Calculated properties

With r²SCAN, we obtain for BaCu2Se2 [Pnma] a bulk elastic modulus of 64 GPa.
With r2SCAN+U, we obtain for K2MnNb6Cl18 [R-3] a bulk elastic modulus of 29 GPa.
With r²SCAN, we obtain for KCuNpS<sub>3</sub> [Cmcm] a bulk elastic modulus of 36 GPa.
With r²SCAN, we obtain for VSiSb [P4/nmm] a bulk elastic modulus of 137 GPa.
With r²SCAN, we obtain for Ir<sub>4</sub>InSn<sub>6</sub> [I-42m] a bulk elastic modulus of 126 GPa.
Calculations on Ca<sub>2</sub>ZnAsP [Cmc2<sub>1</sub>] with r²SCAN yield a bulk elastic modulus of 54 GPa.
Calculations on LaSeF [P6<sub>3</sub>/mmc] with r²SCAN yield a bulk elastic modulus of 85 GPa.
With r²SCAN, we obtain for In(NO3)3 [Cc] a bulk elastic modulus of 12 GPa.
Calculations on Y<sub>6</sub>CuS<sub>5</sub> [C2/m] with r²SCAN yield a bulk elastic modulus of 86 GPa.
With r²SCAN, we obtain for K<sub>5</sub>La<sub>4</sub>Si<sub>4</sub>O<sub>16</sub>F [I-4] a bulk elastic modulus of 92 GPa.
Calculations on (O<sub>2</sub>)BiF<sub>6</sub> [P-1] with r2SCAN+rVV10 yield a bulk elastic modulus of 20 GPa.
With r²SCAN, we obtain for Cu5SnAs [P4/mmm] a bulk elastic modulus of 118 GPa.
With r²SCAN, we obtain for La<sub>5</sub>AgS<sub>8</sub> [I-4] a bulk elastic modulus of 69 GPa.
Calculations on HgIn<sub>4</sub>Te<sub>3</sub> [P2/c] with r2SCAN+rVV10 yield a bulk elastic modulus of 40 GPa.
With r2SCAN+rVV10, we obtain for MgMoTeO<sub>6</sub> [P2<sub>1</sub>2<sub>1</sub>2] a bulk elastic modulus of 68 GPa.
Calculations on ZrTa<sub>2</sub>Mo [Immm] with r²SCAN yield a bulk elastic modulus of 173 GPa.